Computed values

Formula, Symmetry, System, Theory, Lattice strain Δd/d0 of the (001) planes [%]
ordered Zr0.5Ti0.5Cu, P4mm, ε_biax = -0.5% in the (001) plane, PBEsol, 0.923